Compound; Symmetry; System; Theory; Result
24R-carborundum; -; +1.2% uniaxial strain along [1-100]; DFT (PBE); "energy relative to the unstrained cell 2.102 meV/atom; uniaxial stress, positive in tension 5.401 GPa"
HgZn4S5; R3m, No. 160; -0.5% uniaxial strain along [1-100]; MACE-MPA-0 (machine-learned potential); "energy relative to the unstrained cell 0.119 meV/atom; uniaxial stress, positive in tension -0.356 GPa"
Bi2VAsO8; I-4, No. 82; +1.6% biaxial strain in the (110) plane; DFT (PBE); "energy relative to the unstrained cell 3.309 meV/atom; mean in-plane stress, positive in tension 2.470 GPa"
In5Ga3; Pmmm, No. 47; +6.75% shear strain between [001] and [010]; PET-MAD-S 1.6 (machine-learned potential); "energy relative to the unstrained cell 1.933 meV/atom; shear stress 0.401 GPa"
Li4SiGeO6; Cm, No. 8; -2.4% uniaxial strain along [001]; rigid-ion Morse (force field); "energy relative to the unstrained cell 1.983 meV/atom; uniaxial stress, positive in tension -2.438 GPa"
HfTiS4; I-4m2, No. 119; +0.5% biaxial strain in the (100) plane; DFT (PBE); "energy relative to the unstrained cell 0.372 meV/atom; mean in-plane stress, positive in tension 0.531 GPa"
α-GeTe; R3m; +1% biaxial strain in the (0001) plane; DFT (PBEsol); "energy relative to the unstrained cell 1.490 meV/atom; mean in-plane stress, positive in tension 1.002 GPa"
Bi2Se; P-3m1, No. 164; +1% biaxial strain in the (10-10) plane; PET-MAD-S 1.6 (machine-learned potential); "energy relative to the unstrained cell 1.123 meV/atom; mean in-plane stress, positive in tension 0.553 GPa"
L12 Pt3Ga; Pm-3m; +4.5% uniaxial strain along [001]; MACE-MPA-0 (machine-learned potential); "energy relative to the unstrained cell 11.35 meV/atom; uniaxial stress, positive in tension 5.455 GPa"
molybdenum monophosphide; P-6m2, No. 187; +1.6% uniaxial strain along [11-20]; PET-MAD-S 1.6 (machine-learned potential); "energy relative to the unstrained cell 3.327 meV/atom; uniaxial stress, positive in tension 4.681 GPa"
AgCu; P4/mmm, No. 123; +3% uniaxial strain along [001]; EAM (force field); "energy relative to the unstrained cell 3.285 meV/atom; uniaxial stress, positive in tension 2.432 GPa"
Li2CdZnP2; R3m, No. 160; +2% biaxial strain in the (0001) plane, other dimensions held; DFT (PBEsol); "energy relative to the unstrained cell 5.974 meV/atom; mean in-plane stress, positive in tension 2.849 GPa"
rhombohedral tetraaluminium tricarbide; -; -3% biaxial strain in the (0001) plane; DFT (PBE); "energy relative to the unstrained cell 29.88 meV/atom; mean in-plane stress, positive in tension -14.51 GPa"
Cs2Pb2Cl3Br3; P-4m2; +2% biaxial strain in the (001) plane; PET-MAD-S 1.6 (machine-learned potential); "energy relative to the unstrained cell 5.182 meV/atom; mean in-plane stress, positive in tension 0.979 GPa"
Ba2Zr2N3F3; P4mm, No. 99; -1% biaxial strain in the (001) plane; PET-OMAD-S (machine-learned potential); "energy relative to the unstrained cell 2.378 meV/atom; mean in-plane stress, positive in tension -2.219 GPa"
tiemannite (mercury(II) selenide); -; -0.75% biaxial strain in the (001) plane; PET-OMAD-S (machine-learned potential); "energy relative to the unstrained cell 0.383 meV/atom; mean in-plane stress, positive in tension -0.276 GPa"